## Pd9CuAl2 [P4/mmm]
r2SCAN results
unsigned quadrupole coupling constant (QCC) of Al: 0.578 MHz
highest pure quadrupole resonance frequency of aluminum: 0.174 MHz

## Ca8Al2Bi [Immm]
r2SCAN results
unsigned quadrupole coupling constant (QCC) of Bi: 195 MHz
highest pure quadrupole resonance frequency of bismuth: 32.1 MHz

## gypsum (CaSO4·2H2O)
r2SCAN+rVV10 results
unsigned quadrupole coupling constant (QCC) of S: 1.21 MHz
highest pure quadrupole resonance frequency of sulfur: 0.623 MHz

## Au2Zn2In [I4/mmm]
r2SCAN results
unsigned quadrupole coupling constant (QCC) of In: 109 MHz
highest pure quadrupole resonance frequency of indium: 18.1 MHz

## Sc2Ti2Ge2C [I4/mmm]
r2SCAN results
unsigned quadrupole coupling constant (QCC) of Ti: 77.8 MHz
highest pure quadrupole resonance frequency of titanium: 16.7 MHz
Vzz(Ge): -2.93 ×10²¹ V/m²
ηQ(Ge): 0.00
unsigned quadrupole coupling constant (QCC) of Ge: 13.9 MHz
highest pure quadrupole resonance frequency of germanium: 2.32 MHz

## La2ZnGa [P4/mmm]
r2SCAN results
unsigned quadrupole coupling constant (QCC) of Zn: 3.47 MHz
highest pure quadrupole resonance frequency of zinc: 1.04 MHz
Vzz(Ga): -3.78 ×10²¹ V/m²
ηQ(Ga): 0.00
unsigned quadrupole coupling constant (QCC) of Ga: 15.6 MHz
highest pure quadrupole resonance frequency of gallium: 7.80 MHz

## CaAu2O4 [I41/a]
r2SCAN results
unsigned quadrupole coupling constant (QCC) of O: 8.85 MHz
highest pure quadrupole resonance frequency of oxygen: 2.51 MHz

## Mg3HfZr [P63mc]
r2SCAN results
unsigned quadrupole coupling constant (QCC) of Zr: 3.41 MHz
highest pure quadrupole resonance frequency of zirconium: 1.02 MHz

## CsK2Ca2Cl7 [I4/mmm]
r2SCAN+rVV10 results
unsigned quadrupole coupling constant (QCC) of K: 2.08 MHz
highest pure quadrupole resonance frequency of potassium: 1.04 MHz
Vzz(Ca): -0.52 ×10²¹ V/m²
ηQ(Ca): 0.00
unsigned quadrupole coupling constant (QCC) of Ca: 0.509 MHz
highest pure quadrupole resonance frequency of calcium: 0.109 MHz

## HgIn4I2Br2 [C2/m]
r2SCAN+rVV10 results
unsigned quadrupole coupling constant (QCC) of Br: 63.9 MHz
highest pure quadrupole resonance frequency of bromine: 32.2 MHz

## Ca2SnBiN [P4/mmm]
r2SCAN results
unsigned quadrupole coupling constant (QCC) of N: 3.35 MHz
highest pure quadrupole resonance frequency of nitrogen: 2.51 MHz

## Rb3K3Te4S2 [P-62m]
r2SCAN+rVV10 results
unsigned quadrupole coupling constant (QCC) of S: 48.5 MHz
highest pure quadrupole resonance frequency of sulfur: 24.2 MHz

## ZnGaAl5 [P4/mmm]
r2SCAN results
unsigned quadrupole coupling constant (QCC) of Ga: 2.27 MHz
highest pure quadrupole resonance frequency of gallium: 1.13 MHz

## C9H10ClCuNO3P [P-1]
r2SCAN+rVV10 results
unsigned quadrupole coupling constant (QCC) of Cu: 24.9 MHz
highest pure quadrupole resonance frequency of copper: 13.1 MHz
Vzz(P): -7.53 ×10²¹ V/m²
ηQ(P): 0.24
Vzz(Cl): -4.73 ×10²¹ V/m²
ηQ(Cl): 0.39

## Ti3CoN [Cmcm]
r2SCAN results
unsigned quadrupole coupling constant (QCC) of N: 0.188 MHz
highest pure quadrupole resonance frequency of nitrogen: 0.169 MHz

## Sr2ScZrO6 [C2/m]
r2SCAN results
unsigned quadrupole coupling constant (QCC) of Sc: 3.99 MHz
highest pure quadrupole resonance frequency of scandium: 0.854 MHz
Vzz(Zr): -1.98 ×10²¹ V/m²
ηQ(Zr): 0.21
unsigned quadrupole coupling constant (QCC) of Zr: 8.41 MHz
highest pure quadrupole resonance frequency of zirconium: 2.50 MHz